DFT results

BiInF$_{6}$ (R-3) by BEEF-vdW (remark: doubtful: it includes the strain energy of another functional's geometry) => formation energy -2.57 eV/atom
Y$_{2}$AgZn$_{4}$Al$_{3}$ (C222), Cd replacing Zn (Cd$_{\mathrm{Zn}}$) (site 2 of 3), on 1 of 12 sublattice sites by r2SCAN+rVV10 => substitution energy 0.41 eV
Ge5S2SeTe2 (P1), neutral Ge-on-Se antisite, 50-atom cell, from the pure elements by r²SCAN (remark: doubtful: it includes the strain energy of another functional's geometry) => formation energy 1.30 eV
Ta$_{2}$W (I4/mmm), (001) face, d$_{slab}$ = 19.5 Å by r2SCAN+SOC => surface energy 2.85 J/m2